Computed values

lanthanum(III) iodide (LaI3) (space group P63/mmc, no. 194); HSE06+D3; calculated minimum direct energy gap: 2.40 eV; density ρ: 4.58 g/cc; energy relative to the most stable decomposition products: 177 meV per atom [expt.: LaI3 (Cmcm): density = 5.63 g/cm³]
BaBeSi2Te6 (space group P1, no. 1); HSEsol; calculated minimum direct energy gap: 1.69 eV; density ρ: 5.05 g/cc